Computed values

barium magnesium arsenide BaMgAs2 in Fmm2
functional: r2SCAN+rVV10
magnesium electric field gradient (EFG) asymmetry parameter: 0.05